First-principles data

At the ωB97X-D3(BJ) level, gaseous RuF2⁺ (quartet, cation of: ruthenium difluoride) shows a Ru partial atomic charge (Hirshfeld) of 1.31 e, a Hirshfeld net atomic charge on each fluorine of -0.15 e, a spin population (Hirshfeld) of the ruthenium atom of 2.47 and a Hirshfeld ρ_s per F atom of 0.26.